Relaxed structures from a DFT study of interstitial H in amorphous In-Sc oxide (In:Sc = 5:1)

They can include metastable forms and reference structures, such as a clean host or a free molecule. Learned potentials proposed many of the starting structures, and made any amorphous part.

A periodic cell (HIn50O90Sc10, charge +1), relaxed in r2SCAN:
151
Lattice="12.5351 0 0 0 12.5351 0 0 0 12.5351" pbc="T T T"
Sc 11.188 10.619 0.049
In 9.095 1.326 0.15
In 5.419 11.961 0.107
O 9.44 11.789 0.212
O 8.442 3.485 0.347
O 6.982 0.855 0.362
O 5.681 4.569 0.388
Sc 7.51 5.432 0.416
Sc 10.415 7.448 0.382
In 0.983 4.523 0.507
O 1.508 1.119 0.566
In 5.797 2.568 0.557
In 4.136 9.248 0.577
O 1.984 9.093 0.66
In 1.705 11.486 0.713
O 4.274 1.152 0.826
O 2.958 3.572 0.924
O 7.272 7.363 0.902
In 3.928 5.581 1.037
O 9.545 5.611 1.275
O 10.012 9.332 1.41
O 12.307 11.31 1.537
O 11.809 4.017 1.642
In 8.255 10.523 1.576
O 1.883 5.881 1.826
O 4.274 7.571 1.806
O 4.881 10.827 1.843
H 7.116 1.412 1.883
O 11.804 7.375 2.057
O 9.623 1.707 2.156
In 1.335 7.888 2.226
In 2.719 1.685 2.265
O 6.889 2.209 2.467
Sc 8.67 3.491 2.45
O 7.307 4.985 2.592
O 2.252 11.974 2.785
In 10.951 5.715 3.045
In 7.778 7.144 2.961
O 7.957 11.988 3.11
O 7.87 9.216 3.179
O 4.169 5.183 3.295
Sc 10.769 8.874 3.26
Sc 9.866 0.262 3.505
O 0.415 9.313 3.53
In 0.27 11.487 3.527
O 1.666 2.916 3.653
In 12.03 3.039 3.657
In 4.143 11.598 3.742
O 9.666 7.174 3.802
O 4.007 1.365 3.918
O 9.988 3.951 3.911
In 2.116 5.128 3.872
O 10.621 10.911 3.871
O 11.856 0.951 3.962
In 4.47 7.492 3.953
O 2.306 7.337 4.092
In 5.952 4.594 4.165
In 7.058 1.177 4.272
O 0.046 5.161 4.287
O 6.401 6.681 4.484
O 5.066 9.518 4.528
In 7.091 10.43 4.587
O 5.933 12.185 4.971
O 9.028 1.157 5.1
O 7.154 3.106 5.106
In 0.815 8.286 5.307
In 2.899 2.368 5.415
O 11.166 8.583 5.434
O 0.244 11.454 5.63
O 3.554 11.384 5.793
O 11.739 3.034 5.894
In 9.55 3.713 6.03
O 2.248 4.391 5.972
In 10.703 10.543 5.99
O 8.528 10.941 6.027
In 12.156 1.043 6.132
O 5.204 4.624 6.195
O 4.369 7.25 6.181
Sc 0.059 4.949 6.527
O 10.626 5.458 6.473
In 4.266 9.358 6.551
In 6.383 6.564 6.71
In 9.916 7.376 6.707
O 2.061 9.279 6.709
O 1.634 1.209 6.79
O 0.551 6.899 6.784
O 7.882 8.031 6.765
O 4.323 1.93 6.951
In 1.84 11.437 6.981
In 5.066 12.443 6.954
In 8.694 0.45 7.096
O 10.774 12.372 7.076
In 6.419 3.215 7.16
O 7.84 4.975 7.151
In 3.593 5.427 7.3
O 5.972 10.616 7.515
O 6.708 1.12 7.729
O 9.255 2.435 7.679
In 8.033 9.874 7.82
O 10.225 9.406 7.88
In 1.288 8.199 8.346
In 2.868 1.707 8.516
O 3.436 11.991 8.493
O 0.169 4.6 8.601
O 4.339 8.981 8.587
O 0.626 10.881 8.622
O 5.32 6.058 8.661
O 2.516 6.504 8.772
O 9.683 6.78 8.842
O 8.76 11.703 8.757
O 3.317 3.755 8.938
In 11.201 11.598 9.017
In 8.187 5.28 9.239
O 6.768 3.519 9.267
O 11.7 1.039 9.476
In 10.06 2.271 9.63
O 12.247 7.667 9.61
Sc 5.458 10.253 9.582
In 11.333 5.694 9.661
O 7.332 9.488 9.803
In 6.581 1.476 9.905
In 1.816 4.83 9.944
In 4.059 7.439 9.928
In 10.36 8.595 9.893
O 9.792 4.243 10.185
O 2.209 8.994 10.158
In 2.115 11.217 10.161
O 2.149 0.956 10.305
In 5.324 4.626 10.385
O 6.03 12.064 10.495
O 8.528 1.149 10.597
O 10.341 10.584 10.593
In 8.28 11.368 10.821
O 7.13 5.97 10.946
O 5 2.516 11.024
In 0.167 1.267 11.344
O 1.156 3.28 11.307
O 3.915 5.824 11.318
O 5.104 8.746 11.278
In 0.961 8.024 11.485
O 9.141 8.023 11.46
O 0.398 11.588 11.475
O 1.311 6.023 11.586
Sc 7.179 8.25 11.603
In 3.01 2.139 11.837
O 11.205 5.865 11.766
O 10.874 2.242 11.853
O 3.444 11.138 11.944
O 11.723 8.752 12.059
Sc 10.41 4.199 12.45
O 7.078 10.319 12.411

A periodic cell (HIn50O90Sc10, charge +1), relaxed in HSE06:
151
Lattice="12.5351 0 0 0 12.5351 0 0 0 12.5351" pbc="T T T"
Sc 11.197 10.62 0.035
In 5.407 11.962 0.109
In 9.086 1.322 0.16
O 9.446 11.791 0.193
O 6.966 0.861 0.366
O 8.476 3.485 0.391
O 5.703 4.556 0.441
Sc 7.53 5.421 0.438
Sc 10.437 7.449 0.372
In 0.998 4.548 0.496
O 1.508 1.128 0.562
In 5.775 2.56 0.561
In 4.129 9.238 0.585
O 1.994 9.057 0.654
In 1.704 11.504 0.707
O 4.258 1.156 0.809
O 2.96 3.578 0.91
O 7.277 7.349 0.896
In 3.951 5.583 1.05
O 9.568 5.64 1.248
O 10.03 9.335 1.413
O 12.32 11.283 1.531
O 11.828 4.027 1.637
In 8.278 10.52 1.572
O 1.903 5.881 1.824
O 4.288 7.571 1.822
O 4.843 10.835 1.829
H 7.103 1.41 1.878
O 11.824 7.369 2.05
O 9.604 1.682 2.17
In 1.344 7.88 2.227
In 2.706 1.694 2.252
O 6.877 2.191 2.472
Sc 8.659 3.455 2.482
O 7.348 4.989 2.618
O 2.234 11.961 2.778
In 10.945 5.715 3.03
In 7.775 7.157 2.956
O 7.788 9.221 3.141
O 7.963 11.973 3.104
O 4.175 5.176 3.308
Sc 10.807 8.869 3.252
Sc 9.856 0.252 3.521
O 0.424 9.301 3.537
In 0.262 11.48 3.52
O 1.661 2.921 3.643
In 12.035 3.048 3.66
O 9.675 7.198 3.745
In 4.114 11.599 3.743
O 3.954 1.341 3.907
O 9.992 3.947 3.921
In 2.12 5.131 3.868
O 10.622 10.905 3.873
O 11.841 0.959 3.961
In 4.473 7.501 3.965
O 2.31 7.338 4.089
In 5.959 4.611 4.168
In 7.047 1.164 4.27
O 0.045 5.156 4.272
O 6.401 6.688 4.482
O 5.053 9.518 4.549
In 7.076 10.439 4.566
O 5.912 12.184 4.953
O 8.993 1.125 5.104
O 7.103 3.087 5.089
In 0.828 8.293 5.311
In 2.879 2.357 5.405
O 11.17 8.581 5.443
O 0.24 11.456 5.617
O 3.545 11.371 5.797
O 11.746 3.034 5.898
O 2.266 4.391 5.957
In 10.688 10.533 5.986
O 8.508 10.914 6.021
In 12.143 1.036 6.116
In 9.596 3.741 6.06
O 5.233 4.639 6.216
O 4.381 7.252 6.194
Sc 0.07 4.961 6.513
O 10.645 5.492 6.467
In 4.262 9.354 6.569
In 6.386 6.554 6.717
In 9.919 7.393 6.744
O 2.051 9.279 6.732
O 1.611 1.212 6.771
O 0.593 6.891 6.765
O 7.88 8.006 6.807
O 4.295 1.911 6.933
In 5.051 12.443 6.945
In 1.828 11.437 6.973
In 8.687 0.449 7.098
O 10.769 12.361 7.064
In 6.441 3.215 7.152
O 7.862 4.96 7.158
In 3.608 5.405 7.308
O 5.956 10.632 7.531
O 6.697 1.125 7.723
O 9.272 2.426 7.669
In 8.018 9.875 7.819
O 10.196 9.389 7.875
In 1.31 8.151 8.346
In 2.843 1.698 8.494
O 3.41 12.008 8.483
O 0.155 4.632 8.591
O 4.363 8.97 8.602
O 0.62 10.96 8.622
O 5.331 6.046 8.675
O 8.752 11.706 8.75
O 2.547 6.488 8.781
O 3.267 3.738 8.909
O 9.689 6.769 8.858
In 11.201 11.627 9.017
In 8.2 5.267 9.243
O 6.763 3.507 9.256
O 11.668 1.056 9.497
In 10.03 2.269 9.643
O 12.243 7.67 9.592
Sc 5.467 10.253 9.591
In 11.331 5.699 9.675
O 7.336 9.505 9.808
In 6.563 1.474 9.903
In 1.796 4.816 9.922
In 4.085 7.429 9.932
In 10.364 8.599 9.891
O 2.186 9.008 10.134
O 9.799 4.236 10.182
In 2.099 11.235 10.157
O 2.144 0.981 10.301
In 5.365 4.64 10.406
O 6.018 12.067 10.506
O 8.505 1.154 10.604
O 10.349 10.588 10.573
In 8.286 11.37 10.816
O 5.001 2.54 11.028
O 7.158 5.921 10.956
In 0.16 1.285 11.346
O 1.146 3.293 11.312
O 3.982 5.847 11.344
O 5.112 8.752 11.293
In 0.97 8.023 11.471
O 9.151 8.031 11.461
O 0.393 11.617 11.481
O 1.348 6.029 11.562
Sc 7.193 8.273 11.628
In 3.002 2.152 11.828
O 11.234 5.853 11.767
O 10.862 2.236 11.87
O 3.418 11.141 11.941
O 11.738 8.757 12.047
O 7.1 10.324 12.413
Sc 10.426 4.197 12.467

A periodic cell (HIn50O90Sc10, charge +1), relaxed in r2SCAN:
151
Lattice="12.5351 0 0 0 12.5351 0 0 0 12.5351" pbc="T T T"
Sc 11.161 10.629 0.038
In 5.405 11.963 0.102
In 9.005 1.342 0.203
Sc 10.435 7.46 0.333
O 9.425 11.808 0.278
O 6.93 0.863 0.353
O 8.438 3.529 0.437
O 5.73 4.539 0.383
In 1.011 4.551 0.442
O 1.478 1.107 0.536
Sc 7.535 5.511 0.503
O 1.995 9.056 0.648
In 4.152 9.219 0.579
In 1.681 11.464 0.683
O 4.239 1.129 0.818
In 5.821 2.53 0.78
O 2.964 3.572 0.898
O 7.323 7.47 0.95
In 3.967 5.554 1.038
O 9.581 5.704 1.221
O 10.01 9.308 1.396
O 12.287 11.293 1.524
O 11.847 4.021 1.562
In 8.242 10.475 1.58
O 1.904 5.893 1.794
O 4.337 7.539 1.808
O 4.904 10.801 1.85
O 11.774 7.386 2.057
In 2.679 1.654 2.2
O 9.373 1.666 2.247
In 1.31 7.882 2.222
Sc 8.523 3.491 2.516
O 7.341 5.142 2.587
O 2.232 11.88 2.745
O 6.52 2.672 2.799
In 10.96 5.703 2.992
In 7.768 7.169 3.059
O 7.947 11.914 3.125
O 4.201 5.168 3.347
Sc 10.688 8.842 3.288
O 8.044 9.209 3.29
Sc 9.873 0.188 3.473
O 1.627 2.937 3.533
In 12.042 3.002 3.518
O 0.358 9.262 3.543
In 0.266 11.417 3.503
O 10.077 3.902 3.741
In 4.136 11.612 3.713
In 2.121 5.142 3.843
O 11.857 0.905 3.86
O 3.846 1.283 3.902
O 9.666 7.074 3.949
O 10.617 10.857 3.888
In 4.494 7.388 3.958
In 7.141 1.184 4.063
O 2.314 7.347 4.079
In 6.006 4.445 4.178
O 0.055 5.164 4.251
O 6.412 6.572 4.592
O 5.14 9.423 4.56
In 7.089 10.432 4.623
O 5.956 12.266 4.928
O 9.067 1.106 5.072
O 7.565 3.25 5.152
In 2.675 2.307 5.303
In 0.777 8.238 5.303
O 11.121 8.544 5.5
O 0.224 11.407 5.611
O 11.794 2.958 5.78
In 9.673 3.511 5.814
O 3.58 11.324 5.764
O 2.249 4.341 5.924
In 12.114 0.959 6.042
In 10.69 10.52 6.019
O 8.521 10.97 6.044
O 4.351 7.119 6.194
O 5.222 4.126 6.26
O 10.606 5.291 6.409
Sc 0.066 4.902 6.481
In 9.788 7.162 6.486
In 4.267 9.302 6.526
O 1.558 1.151 6.745
H 4.656 2.697 6.694
O 7.909 8.135 6.714
O 2.063 9.232 6.698
O 4.131 1.842 6.808
In 6.372 6.697 6.785
O 0.549 6.835 6.757
In 1.844 11.389 6.946
In 5.095 12.417 6.92
In 8.623 0.445 7.067
O 10.72 12.411 7.055
In 6.964 3.349 7.268
In 3.687 5.25 7.299
O 7.855 5.291 7.282
O 5.984 10.611 7.501
O 9.116 2.5 7.639
O 6.613 1.212 7.731
In 8.086 9.914 7.854
O 10.313 9.674 7.992
In 1.346 8.086 8.312
O 3.433 12.037 8.429
In 2.726 1.632 8.495
O 4.437 8.886 8.54
O 0.159 4.575 8.557
O 0.637 10.987 8.61
O 5.334 5.974 8.673
O 2.575 6.416 8.725
O 9.775 6.857 8.746
O 3.232 3.633 8.836
O 8.658 11.79 8.773
In 11.162 11.603 8.992
In 8.242 5.471 9.348
O 6.931 3.568 9.402
O 11.612 1.067 9.488
In 9.97 2.299 9.647
In 11.37 5.713 9.632
O 12.299 7.668 9.59
Sc 5.478 10.219 9.576
O 7.344 9.487 9.802
In 6.523 1.491 9.949
In 1.818 4.778 9.887
In 4.092 7.375 9.912
In 10.426 8.639 9.867
O 2.245 8.981 10.095
O 9.81 4.29 10.187
In 2.093 11.207 10.153
O 2.112 0.913 10.323
In 5.452 4.617 10.527
O 5.997 12.044 10.484
O 8.481 1.172 10.633
O 10.292 10.633 10.619
In 8.262 11.413 10.843
O 4.998 2.533 11.048
O 7.131 6.077 11.014
In 0.116 1.268 11.343
O 1.162 3.261 11.272
O 3.954 5.796 11.325
O 5.112 8.727 11.265
O 9.168 7.995 11.389
O 1.362 6.025 11.511
In 0.992 8.028 11.453
O 0.367 11.577 11.467
Sc 7.205 8.275 11.619
O 11.268 5.86 11.745
In 3.027 2.137 11.807
O 10.816 2.238 11.897
O 3.43 11.11 11.939
O 11.745 8.775 12.007
O 7.078 10.331 12.409
Sc 10.408 4.218 12.457

A periodic cell (HIn50O90Sc10, charge +1), relaxed in HSE06:
151
Lattice="12.5351 0 0 0 12.5351 0 0 0 12.5351" pbc="T T T"
Sc 11.171 10.636 0.016
In 5.388 11.967 0.11
In 8.991 1.328 0.216
O 9.421 11.794 0.23
Sc 10.465 7.461 0.33
O 6.909 0.873 0.351
O 5.742 4.512 0.407
In 1.013 4.593 0.429
O 1.477 1.122 0.528
O 8.47 3.51 0.487
Sc 7.558 5.479 0.515
O 2.015 9.04 0.629
In 4.154 9.214 0.585
In 1.683 11.49 0.674
O 4.226 1.141 0.82
In 5.805 2.519 0.815
O 2.957 3.578 0.89
O 7.295 7.424 0.928
In 3.991 5.552 1.051
O 9.6 5.723 1.168
O 10.036 9.318 1.392
O 12.299 11.264 1.514
O 11.865 4.037 1.57
In 8.256 10.456 1.56
O 1.936 5.882 1.799
O 4.315 7.542 1.827
O 4.839 10.82 1.843
O 11.865 7.385 1.997
In 2.656 1.69 2.189
In 1.386 7.878 2.219
O 9.351 1.643 2.267
Sc 8.523 3.462 2.573
O 7.379 5.127 2.595
O 2.201 11.908 2.735
O 6.51 2.657 2.831
In 10.985 5.725 2.948
In 7.783 7.168 3.03
O 7.945 11.895 3.093
Sc 10.814 8.845 3.234
O 7.823 9.208 3.192
O 4.219 5.162 3.36
Sc 9.851 0.176 3.494
O 1.601 2.942 3.543
O 0.432 9.272 3.533
In 0.257 11.437 3.495
In 12.021 3.036 3.555
O 9.721 7.18 3.734
In 4.085 11.644 3.71
O 10.079 3.953 3.758
In 2.131 5.142 3.843
O 11.821 0.935 3.883
O 3.801 1.295 3.889
O 10.623 10.855 3.874
In 7.128 1.138 4.034
In 4.521 7.38 3.977
O 2.34 7.334 4.09
In 6.029 4.447 4.185
O 0.06 5.175 4.244
O 6.438 6.558 4.583
O 5.119 9.393 4.614
In 7.05 10.434 4.59
O 5.92 12.253 4.901
O 8.98 1.018 5.072
O 7.616 3.288 5.148
In 2.658 2.317 5.299
In 0.822 8.26 5.3
O 11.173 8.561 5.459
O 0.213 11.433 5.594
O 11.728 2.999 5.818
O 3.561 11.325 5.755
In 9.643 3.697 5.876
O 2.262 4.353 5.914
In 12.074 0.991 6.044
In 10.666 10.51 5.993
O 8.486 10.913 6.03
O 4.4 7.087 6.22
O 5.242 4.095 6.262
O 10.622 5.445 6.416
Sc 0.059 4.948 6.471
In 4.27 9.279 6.557
O 1.52 1.183 6.723
H 4.644 2.671 6.685
O 0.577 6.864 6.75
In 9.93 7.359 6.74
O 2.073 9.242 6.723
O 4.112 1.827 6.795
In 6.422 6.635 6.772
O 7.922 8.069 6.795
In 1.822 11.399 6.925
In 5.067 12.404 6.91
O 10.714 12.374 7.044
In 8.613 0.427 7.063
In 6.96 3.296 7.27
In 3.713 5.232 7.299
O 7.869 5.206 7.316
O 5.948 10.62 7.533
O 9.119 2.486 7.625
O 6.603 1.179 7.734
In 8.038 9.893 7.846
O 10.227 9.45 7.897
In 1.377 8.061 8.322
O 3.379 12.062 8.406
In 2.686 1.633 8.475
O 0.154 4.616 8.549
O 4.445 8.869 8.568
O 0.606 11.058 8.593
O 5.357 5.93 8.683
O 2.612 6.41 8.732
O 8.706 11.748 8.746
O 3.186 3.623 8.803
O 9.777 6.81 8.861
In 11.171 11.668 9
O 6.927 3.522 9.413
In 8.247 5.412 9.366
O 11.589 1.113 9.494
O 12.302 7.66 9.57
Sc 5.47 10.203 9.611
In 9.923 2.291 9.652
In 11.388 5.697 9.685
O 7.339 9.504 9.813
In 1.811 4.778 9.867
In 4.147 7.334 9.906
In 10.445 8.636 9.895
In 6.5 1.473 9.967
O 2.202 9.032 10.071
In 2.062 11.236 10.143
O 9.819 4.263 10.214
O 2.094 0.945 10.316
O 5.984 12.035 10.494
O 8.463 1.141 10.631
In 5.478 4.598 10.553
O 10.319 10.635 10.563
In 8.264 11.391 10.826
O 4.977 2.532 11.04
O 7.159 6.038 11.02
In 0.108 1.302 11.347
O 1.155 3.29 11.276
O 4.013 5.803 11.347
O 5.11 8.718 11.277
In 1.005 8.042 11.44
O 9.178 8.033 11.421
O 1.405 6.046 11.488
O 0.353 11.619 11.466
Sc 7.213 8.26 11.636
In 3.018 2.148 11.805
O 11.317 5.832 11.769
O 10.803 2.215 11.926
O 3.406 11.131 11.926
O 11.751 8.788 11.964
O 7.075 10.328 12.408
Sc 10.419 4.2 12.48

A periodic cell (HIn50O90Sc10, charge -1), relaxed in r2SCAN:
151
Lattice="12.5351 0 0 0 12.5351 0 0 0 12.5351" pbc="T T T"
Sc 11.217 10.642 0.015
In 5.411 11.915 0.046
O 6.929 0.88 0.064
In 9.058 1.311 0.133
O 9.476 11.784 0.233
O 8.43 3.498 0.327
O 5.687 4.529 0.337
Sc 10.42 7.447 0.362
In 4.078 9.134 0.423
In 0.971 4.508 0.478
Sc 7.505 5.461 0.455
O 1.522 1.174 0.597
O 1.959 9.047 0.595
In 5.863 2.514 0.712
In 1.76 11.583 0.688
O 4.284 1.114 0.88
O 2.958 3.583 0.93
O 7.288 7.413 0.886
In 3.936 5.559 1.024
O 9.561 5.64 1.22
O 10.038 9.327 1.393
In 8.257 10.472 1.535
O 12.399 11.27 1.507
O 11.8 4.019 1.611
O 4.841 10.629 1.635
O 1.858 5.862 1.798
O 4.225 7.549 1.769
O 11.838 7.382 2.022
O 9.559 1.712 2.123
In 1.377 7.877 2.204
In 2.868 1.799 2.354
Sc 8.597 3.49 2.442
O 7.302 5.076 2.543
O 6.737 2.587 2.612
O 2.338 12.088 2.827
In 10.935 5.718 2.999
In 7.747 7.144 2.994
O 7.945 11.949 3.061
Sc 10.829 8.879 3.224
O 7.776 9.22 3.152
O 4.153 5.253 3.267
H 5.31 0.109 3.351
Sc 9.857 0.256 3.452
O 0.492 9.332 3.506
In 0.304 11.521 3.494
In 11.998 3.033 3.623
In 4.181 11.286 3.58
O 1.611 2.894 3.673
O 9.681 7.213 3.736
In 2.099 5.107 3.832
O 10.674 10.906 3.823
O 11.856 0.94 3.909
O 4.29 2.367 3.928
O 9.98 3.96 3.852
In 4.5 7.381 3.932
In 5.823 4.237 4.029
In 6.959 1.174 4.07
O 2.32 7.319 4.079
O 0.029 5.186 4.258
O 6.384 6.557 4.469
O 5.106 9.495 4.478
In 7.158 10.515 4.585
O 9.056 1.145 4.991
O 7.256 3.075 5.206
In 0.84 8.262 5.28
O 11.206 8.565 5.384
In 2.954 2.534 5.492
O 0.297 11.475 5.593
O 6.591 12.358 5.551
O 3.693 11.424 5.723
O 11.715 3.034 5.851
In 9.44 3.643 5.948
O 2.2 4.487 5.973
In 10.786 10.528 5.955
O 8.672 10.743 5.982
In 12.151 1.051 6.092
O 5.189 4.537 6.178
O 4.399 7.239 6.173
O 10.561 5.408 6.416
Sc 0.003 4.952 6.485
In 4.316 9.341 6.526
In 6.414 6.451 6.611
O 1.648 1.242 6.741
In 9.965 7.357 6.695
O 2.095 9.293 6.653
O 0.482 6.926 6.789
O 7.913 7.936 6.76
In 8.525 0.37 6.929
In 1.916 11.46 6.905
O 4.327 1.905 6.994
In 5.127 12.444 7.048
O 10.742 12.38 6.996
In 6.434 3.165 7.228
O 7.822 4.931 7.206
In 3.628 5.41 7.301
O 5.992 10.518 7.507
O 9.192 2.347 7.597
In 8.079 9.789 7.78
O 10.298 9.359 7.867
O 6.666 1.138 7.965
In 1.307 8.22 8.315
O 3.411 11.983 8.449
In 2.857 1.69 8.515
O 0.625 10.92 8.544
O 0.14 4.581 8.559
O 4.261 8.983 8.568
O 5.326 6.01 8.667
O 2.505 6.5 8.739
O 8.752 11.659 8.654
O 9.699 6.772 8.84
O 3.263 3.745 8.881
In 11.17 11.626 8.932
In 8.175 5.295 9.256
O 11.701 1.057 9.432
O 6.805 3.532 9.381
In 10.018 2.244 9.526
Sc 5.497 10.186 9.546
In 11.325 5.673 9.642
O 12.274 7.635 9.583
O 7.376 9.431 9.761
In 1.79 4.812 9.895
In 4.089 7.389 9.859
In 10.413 8.6 9.885
In 6.579 1.473 10.088
O 2.171 9.011 10.138
In 2.077 11.218 10.118
O 9.794 4.208 10.151
O 2.146 0.95 10.305
O 5.979 11.986 10.435
In 5.365 4.614 10.492
O 8.597 1.068 10.556
O 10.358 10.617 10.55
In 8.298 11.351 10.75
O 7.146 6.031 10.962
O 4.948 2.517 11.064
O 5.131 8.713 11.193
In 0.154 1.288 11.322
O 1.165 3.272 11.285
O 3.927 5.853 11.323
O 9.174 8.031 11.435
O 1.319 5.996 11.549
In 0.948 7.992 11.453
O 0.385 11.63 11.464
Sc 7.213 8.219 11.567
O 11.215 5.851 11.739
In 3.02 2.119 11.869
O 10.866 2.233 11.851
O 3.395 11.155 11.878
O 11.712 8.767 11.995
O 7.131 10.325 12.334
Sc 10.387 4.181 12.42

A periodic cell (HIn50O90Sc10, charge -1), relaxed in HSE06:
151
Lattice="12.5351 0 0 0 12.5351 0 0 0 12.5351" pbc="T T T"
Sc 11.238 10.647 0
O 6.923 0.863 0.113
In 9.05 1.304 0.147
In 5.394 11.914 0.052
O 9.495 11.785 0.223
Sc 10.446 7.454 0.347
O 8.458 3.497 0.368
O 5.715 4.505 0.363
In 4.086 9.102 0.44
In 0.986 4.539 0.463
Sc 7.531 5.454 0.476
O 1.524 1.21 0.601
O 1.991 8.95 0.575
In 5.858 2.495 0.732
In 1.767 11.644 0.684
O 4.269 1.123 0.867
O 2.967 3.598 0.908
O 7.306 7.402 0.882
In 3.964 5.555 1.039
O 9.582 5.668 1.19
O 10.062 9.332 1.392
In 8.286 10.471 1.533
O 12.437 11.24 1.501
O 11.821 4.032 1.601
O 4.8 10.633 1.616
O 1.88 5.86 1.8
O 4.287 7.527 1.785
O 11.843 7.374 2.018
O 9.531 1.686 2.142
In 1.367 7.862 2.203
In 2.863 1.823 2.343
Sc 8.584 3.461 2.466
O 6.718 2.582 2.639
O 7.336 5.075 2.558
O 2.333 12.087 2.829
In 10.927 5.716 2.985
In 7.743 7.156 2.99
O 7.737 9.227 3.131
O 7.955 11.938 3.06
Sc 10.847 8.871 3.222
H 5.311 0.078 3.349
O 4.159 5.242 3.287
Sc 9.857 0.243 3.464
O 0.49 9.314 3.511
In 0.304 11.508 3.488
In 12.002 3.039 3.615
In 4.166 11.28 3.584
O 1.6 2.906 3.658
O 9.682 7.224 3.696
O 9.99 3.954 3.842
In 2.099 5.109 3.831
O 10.677 10.898 3.824
O 11.848 0.942 3.9
O 4.253 2.353 3.919
In 4.502 7.376 3.943
In 5.836 4.245 4.04
In 6.983 1.17 4.083
O 2.322 7.322 4.071
O 0.025 5.184 4.245
O 6.387 6.561 4.466
O 5.091 9.498 4.491
In 7.152 10.522 4.568
O 9.038 1.115 4.999
O 7.279 3.089 5.205
In 0.848 8.269 5.282
O 11.205 8.563 5.396
In 2.938 2.526 5.483
O 6.569 12.351 5.537
O 0.29 11.467 5.578
O 3.673 11.401 5.729
O 11.705 3.029 5.845
In 9.461 3.66 5.951
O 2.214 4.483 5.96
In 10.768 10.52 5.955
O 8.651 10.733 5.981
In 12.14 1.043 6.069
O 5.215 4.528 6.192
O 4.413 7.235 6.183
O 10.56 5.43 6.398
Sc 12.532 4.958 6.464
In 4.309 9.335 6.544
In 6.417 6.449 6.608
O 1.622 1.243 6.715
In 9.951 7.367 6.719
O 2.081 9.287 6.68
O 0.519 6.911 6.764
O 7.903 7.929 6.786
In 8.519 0.369 6.934
In 1.898 11.458 6.902
O 4.292 1.883 6.98
In 5.105 12.445 7.03
O 10.74 12.374 6.985
In 6.477 3.176 7.233
O 7.827 4.944 7.223
In 3.644 5.371 7.311
O 5.969 10.535 7.525
O 9.175 2.354 7.587
In 8.061 9.796 7.782
O 10.261 9.342 7.86
O 6.647 1.148 7.95
In 1.334 8.156 8.311
O 3.386 11.991 8.442
In 2.824 1.673 8.49
O 0.112 4.611 8.543
O 0.607 11.034 8.544
O 4.297 8.949 8.582
O 5.336 5.974 8.679
O 8.743 11.67 8.652
O 3.198 3.721 8.844
O 2.542 6.477 8.751
O 9.7 6.765 8.849
In 11.164 11.675 8.938
In 8.178 5.3 9.265
O 6.812 3.524 9.388
O 11.647 1.098 9.453
In 9.961 2.255 9.532
O 12.269 7.632 9.562
Sc 5.495 10.185 9.556
In 11.314 5.68 9.654
O 7.373 9.45 9.766
In 1.756 4.791 9.864
In 4.139 7.356 9.86
In 10.422 8.611 9.874
In 6.55 1.463 10.07
O 2.124 9.049 10.094
In 2.047 11.243 10.118
O 9.788 4.21 10.155
O 2.135 0.981 10.301
In 5.411 4.613 10.537
O 10.366 10.625 10.53
O 5.965 11.986 10.46
O 8.558 1.074 10.57
In 8.305 11.35 10.753
O 7.17 6.016 10.975
O 4.952 2.522 11.064
O 5.138 8.717 11.207
In 0.137 1.322 11.318
O 1.149 3.287 11.289
O 3.999 5.873 11.356
In 0.965 7.989 11.427
O 9.192 8.041 11.426
O 1.359 5.998 11.514
O 0.367 11.682 11.474
Sc 7.234 8.233 11.583
O 11.249 5.839 11.739
In 3.017 2.137 11.857
O 10.848 2.231 11.881
O 3.353 11.169 11.88
O 11.738 8.775 11.982
O 7.161 10.322 12.341
Sc 10.403 4.181 12.436
